DFT results

With HSE06, we obtain for an O vacancy near the o-HfO₂(100)/a-Al₂O₃ interface (4.2 Å from interface 1 in a-Al₂O₃, coordinated by 3 Al) (remark: one site in one model; a metastable level; this method missed its lab check) an ε(+1/0) above the valence band of orthorhombic-phase HfO₂ of 3.60 eV, a (+1/0) defect level below EC of o-HfO₂ of 2.43 eV, a (+1/0) charge transition level above the VBM of amorphous Al₂O₃ of 3.15 eV and a CTL (+1/0) depth below the a-Al₂O₃ CBM of 2.29 eV.
Calculations on (V_O + N) near the interface of amorphous SiO₂ with overlying orthorhombic HfO₂(100) (0.3 Å beyond interface 1, inside orthorhombic HfO₂) with TASK (remark: one site in one model; a metastable level in HSE06; the defect moves or rebonds away from this site; includes a wider rearrangement of the stack; the same calculation in HSE06 missed its lab check) yield an ε(+5/+4) above the valence band of orthorhombic-phase HfO₂ of 1.93 eV, an ε(+4/+3) above the valence band of orthorhombic-phase HfO₂ of 1.09 eV and an ε(+3/+2) above the valence band of orthorhombic-phase HfO₂ of 2.01 eV.